Computed values

formula  symmetry  case  theory  remark  total magnetic moment per atom [Bohr magnetons per atom]  expt.
trigonal Np2Rh9Ta  P-3m1  -  HISS  doubtful: the cell isn't fully relaxed  0.54  -
VCl3  P-31m  sheet, 2 layers  HSE06+D3  -  0.50  -
cubic Co2InTa  Fm-3m  -  DFT-PBEsol  -  0.49  -
K3MoSe4  I-43m  -  TM  -  0.12  -
cubic Fe  Fm-3m  (111)-oriented surface, 9.8 Å film  DFT-HSE06  doubtful  2.84  -
tetragonal Co4Zn  I4/m  (110)-oriented surface, 11.8 Å film  DFT-PBEsol  -  1.25  -
Co3Fe2  -  (0001)-oriented slab, about 10 Å thick ({111} on the underlying cubic axes), with Ni for the outermost Fe  PBEsol+SOC  -  1.28  -
monoclinic CrCs2Cu2Te4  C2/m  -  AM05  -  0.32  -
tetragonal Al4CoCu3  P4/mmm  (110)-oriented surface, 10.3 Å film  DFT-HSE06  -  0.14  -
Np2Ni2In  P4/mbm  (100) surface, 10.5 Å film  DFT-r2SCAN  not the ground state  1.53  -
tetragonal CaCoGe2Mn  I-4m2  (100)-oriented surface, 5.9 Å film  DFT-r2SCAN  -  0.91  -
gamma′-Ni3Al  Pm-3m  -  DFT-PBEsol  -  0.17  saturation moment per atom 0.0563 μB (magnetization measurement)
tetragonal Fe4Ge  I4/m  (110)-oriented surface, 13.1 Å film  DFT-PBEsol  -  1.75  -
orthorhombic BFe3  Pnma  (010)-oriented surface, 16.3 Å film  GAM  -  1.78  -
monoclinic Fe5Rh  C2/m  (100)-oriented surface, 8.6 Å film  DFT-PBEsol  -  2.39  -
hexagonal FeSn2Y6  P-62m  -  DFT-HSE06  -  0.12  -
cubic Ge3Mn5  Im-3m  -  LDA (VWN)  -  0.61  Ge3Mn5 (Mn5Si3 type, P63/mcm): saturation moment per atom 1.56 μB
SrLaCoH6  F-43m  (110) surface, 10.3 Å film  DFT-PBEsol  -  0.08  -
hexagonal Cd3Gd  P6_3/mmc  (0001)-oriented surface, 7.4 Å film  DFT-PBEsol  -  1.78  -
hexagonal InPtU  P-62m  (10-10)-oriented surface, 6.3 Å film  DFT-PBEsol  -  0.93  -
rhombohedral CoMgO3  R-3  (0001)-oriented surface, 9.0 Å film  HISS  -  0.20  -
orthorhombic AlFe  Imma  -  MS-PBEl  -  1.02  -
alpha-CrO4Sr2  I4/mmm  -  AM05  -  0.28  -
Ca2O4V  -  (010)-oriented slab, about 14 Å thick (on the ordered crystal's own axes), with Mg for the outermost Ca  DFT-PBEsol  -  0.14  -